1. rhombohedral InCsBr3 [#148], (10-10) facet, 9.4 Å slab: HISS IP 6.12 eV
2. triclinic AgCuHPS4 [#1]: OFR2 computed VBM–CBM gap 1.73 eV
3. rhombohedral ordered Y3Sc0.5Al0.5N4 [#166]: r2SCAN lattice parameter along the a axis 3.370 Å, unit cell dimension c 65.58 Å
4. hexagonal titanium [#191], substitutional Pt impurity (Pt_Ti) (14-fold site), 1 out of 36: HSE06 ΔE_sub -1.31 eV
5. 2H-vanadium(IV) selenide, two-dimensional structure, 2 monolayers: HSE06+D3(BJ) maximum local spin moment 1.362 μB
6. tetragonal Al8NiY2 [#123], neutral vacant Y site (Va_Y), 33-atom cell, chemical potentials of the pure elements: BEEF-vdW (remark: doubtful: it includes the strain energy of another functional's geometry) energy of formation 2.48 eV
7. monoclinic ordered GaAs0.5Sb0.5 [#12]: MACE-MPA-0 (machine-learned potential) volume per atom 21.4 Å³ per atom
8. orthorhombic ordered GaP0.25As0.25Sb0.5 [#25], neutral vacant Sb site (Va_Sb), supercell size: 32 atoms: r2SCAN computed widest gap in the density of states around EF 0.314 eV, computed E_LUMO − E_HOMO 0.000 eV
9. rhombohedral HfCaN2 [#166]: PBEsol computed VBM–CBM gap 0.41 eV
10. trigonal Mo3NbSe6Te2 [#156], P on the Te site (P_Te) (site 1 of 2), 1 out of 8: PET-OMAD-S (machine-learned potential) (remark: doubtful: it includes the strain energy of another functional's geometry) ΔE_sub 0.02 eV
11. tetragonal In4SbSe3 [#139], neutral vacant In site (Va_In) (next to 2 Sb and 4 Se), 32-atom cell, chemical potentials of the pure elements: WC (remark: doubtful: it includes the strain energy of another functional's geometry) energy of formation 0.83 eV
12. tetragonal Ni4MgCa2Sb3 [#115], neutral vacant Sb site (Va_Sb) (5-fold site), supercell size: 30 atoms: PBEsol electronic density of states near the Fermi level (within about 0.4 eV) 0.679 states/eV per atom
13. orthorhombic Zn4Ca3 [#71], (010) facet, 4.4 Å slab: TM electron work function 3.06 eV
14. tetragonal Ir5VNb4 [#123]: PBEsol electronic density of states near the Fermi level (within about 0.2 eV) 0.899 states/eV per atom
15. orthorhombic RhTiAs [#62], Zr on the Ti site (Zr_Ti), with 25% zirconium: PBEsol (remark: doubtful: the average over energy may be far from the value at the Fermi level itself, and can even change the other way) electronic density of states near the Fermi level (within about 0.4 eV) 0.434 states/eV per atom
16. monoclinic Ti2WHfO8 [#12], neutral W-on-Ti antisite (W_Ti), supercell size: 36 atoms: PBEsol (remark: doubtful: it relaxed to a cell whose proportions differ from the given one's by over 8%) electronic density of states near the Fermi level (within about 0.4 eV) 0.525 states/eV per atom, total magnetization of the cell 0.000 μB, maximum local spin moment 0.000 μB
17. Hf2WTiO8 [Pm]: HISS maximum local spin moment 0.727 μB
18. Mg2SnGeN4 [Pc], neutral Sn vacancy, 32-atom cell, from the pure elements: PBEsol energy of formation 8.22 eV
19. trigonal PtNi [#156], (11-20) facet, 6.7 Å slab: HSE06 electronic density of states near the Fermi level (within about 0.2 eV) 0.272 states/eV per atom, spin polarization near EF 17.87 %, maximum local spin moment 1.436 μB
20. CaAu2AgZn2 [P-3m1]: PET-OMAD-S (machine-learned potential) volume per atom 18.5 Å³ per atom
21. tetragonal AlAuNb [#107]: HSE06 (remark: doubtful: it includes the strain energy of another functional's geometry) heat of formation -0.34 eV/atom
22. tetragonal trigermanium tetranitride [#141], Zn on the Ge site (Zn_Ge) (4-fold site), 1 out of 12: vdW-DF2 (remark: doubtful: the moment doesn't fit the electron count, so bands are partly filled on this k-mesh) total magnetization of the cell 1.108 μB, maximum local spin moment 0.097 μB
23. Pd2Te3 [P-3m1], (10-10) surface, 10.6 Å film: HSE06 computed VBM–CBM gap 0.00 eV
24. rhombohedral NiRh3Mg4 [#166], neutral Rh-on-Ni antisite (Rh_Ni), 32-atom cell, chemical potentials of the pure elements: r²SCAN+rVV10 energy of formation -0.52 eV
25. cubic BiIrSc [#216], (110) facet, 11.3 Å slab: r2SCAN electronic density of states near the Fermi level (within about 0.2 eV) 0.717 states/eV per atom
26. monoclinic Hf2VSe2S4 [#12]: r²SCAN+rVV10 volume per atom 21.9 Å³ per atom
27. IrCaP, slab model of the (100) surface, approximately 8 Å thick, indexed in the unit cell of the ordered structure: r2SCAN electronic density of states near the Fermi level (within about 0.2 eV) 0.427 states/eV per atom
28. calcium metagermanate perovskite [#62], (001) facet, 10.5 Å slab: SCAN+rVV10 IP 6.46 eV
29. cubic ZnCoIrHf [#216]: PBEsol+DMFT largest long-lived d-shell local moment in the paramagnetic state 0.144 μB, max. d-shell μ_inst 1.416 μB, QP mass enhancement 1.284
30. triclinic In3ZnAsSe4 [#1]: PBEsol0 computed widest gap in the density of states around EF 2.096 eV, computed E_LUMO − E_HOMO 2.096 eV
31. tetragonal Y2MgTe4 [#141]: B1WC computed widest gap in the density of states around EF 1.346 eV, computed E_LUMO − E_HOMO 1.346 eV
32. CuPN2 [I-42d], Ni substituting for Cu, 1 in 16: LDA total magnetization of the cell 1 μB, maximum local spin moment 0.793 μB